Computed values

Crystal  Case  Functional  Remark  Result
additional molybdenum atom in the amorphous Ru37Ta37N26 matrix  relaxed from the largest voids, mean over sites  PBEsol on r²SCAN geometries  the same calculation in r2SCAN missed its lab check; a learned potential made the glass; single hops understate the barrier to diffusion  minimum single-hop barrier 1.49 eV; solution energy at the transition state of the lowest-barrier hop (bulk Mo reference) 2.35 eV
a free-standing (100) film of 6 cation layers cut from polar orthorhombic (Pca21) Hf0.5Zr0.5O2  polar axis c, Hf and Zr in alternate planes, with 3 H2O taken up on each face per 26 Å² cell  HSE06 on r²SCAN+rVV10 geometries  not checked against measurements; some molecules are loosely bound and turn easily; sensitive to the arrangement of H; the k-mesh can miss a band edge  ionisation energy of the positively polarised face 6.13 eV; IP on the negative side of the polarization 7.46 eV; electron affinity (EA) on the face with positive polarisation charge 0.70 eV; electron affinity (negative polarization face) 2.03 eV; calculated bandgap (counting any surface states) 5.43 eV
a-InZnO (In:Zn = 1:3)  O atom (bonded to 1 In and 3 Zn; 2.73 Å from the defect) (the lower in shift of 2 such) at an O vacancy holding two H (charge 0; as two H on metals; the missing O was bonded to 2 In and 2 Zn; nearest metals Zn at 1.9 Å, Zn at 2.3 Å, In at 2.4 Å, In at 2.6 Å and Zn at 2.7 Å)  r²SCAN  not checked against measurements; a learned potential made the glass; includes a lasting rearrangement of the glass; with the core hole its sign may differ  initial-state O 1s core-level shift (CLS) from the mean O binding energy in the defect-free film -0.24 eV; defect-induced initial-state shift in the O 1s binding energy of the same atom -0.15 eV
bcc Mo(110) / 1 atomic plane of rock-salt TiN(001) / bcc Mo(110) junction  listed from the bottom up, matched at 7:5:7 surface cells, strained by up to 2.6%, each crystal's close-packed rows turned from the last one's by 9° then 9°  LAK + Landauer transport  the same calculation in r2SCAN missed its lab check on sharp joins of pure metals; an idealized interface; a layer is distorted or partly rebuilt  areal resistance 1.45 fΩ m²; R̄ 62.9 %; G/A (Landauer) 0.4351 ×10¹⁵ S/m²
the reaction cyclo[CH2CH2CHCHCH]* → CpH* + H* on Si-terminated Mo3Si(110)  -  harmonic transition-state theory on r²SCAN+rVV10//rev-vdW-DF2  the same calculation in rev-vdW-DF2 missed its lab check on barriers  log10(k1/s⁻¹), forward step, T = 200 °C 5.3; log10(k1/s⁻¹), forward step, T = 300 °C 6.5; log10(k1/s⁻¹), forward step, T = 400 °C 7.3; log10 of the backward rate constant in site⁻¹ s⁻¹ at 300 °C and unit coverages 8.7
Ag_2/ZnO(10-10) (wurtzite, bare surface)  lowest flat-lying form  r²SCAN+rVV10  -  shortest Ag-Ag distance in the cluster 2.63 Å; min. distance to a surface oxygen atom 2.33 Å; sum of the Bader charges of the cluster atoms 0.29 e; total Hirshfeld spin moment of the cluster 0.0 μ_B; metal–support adhesion energy of the whole cluster, with the free cluster held in its adsorbed shape (positive if bound) 2.52 eV
bare Cu(111)  reaction [C5H4N]* + HfCl4 → Cl* + [C5H4N]HfCl3* at a full inhibitor layer of pyridine (bound by pyridine → C5H4N* + ½ H2; 4.7 per nm²), less one molecule per cell,, 1.48 nm² cell, gas at 10 Pa  transition-state theory on optB88-vdW//r²SCAN+rVV10  not checked against measurements; from a constrained structure, not a true saddle; the product can fall back, so it assumes a further step that takes 1 s; with estimated vibrations  log10(net TOF / s⁻¹) at 150 °C, without competing reactions -13.8; log10(net TOF / s⁻¹) at 250 °C, without competing reactions -13.5; log10(net TOF / s⁻¹) at 350 °C, without competing reactions -13.3
a-Al2O3 slab with 7.2 surface OH per nm²  reaction [C5H7O2]* + Mo(NMe2)4 → NMe2* + [C5H7O2]Mo(NMe2)3* (Mo(NMe2)4 = tetrakis(dimethylamido)molybdenum) at a full inhibitor layer of acetylacetone (enol) (bound by Hacac + OH* → C5H7O2* + H2O; 3.6 per nm²), 1.11 nm² cell  r²SCAN+rVV10  not checked against measurements; a higher saddle may lie on the way; from a constrained structure, not a true saddle; one patch of a glass that a learned potential made; the slab has a lower form  TS energy relative to separated reactants 1.55 eV; energy barrier with respect to the adsorbed state 2.18 eV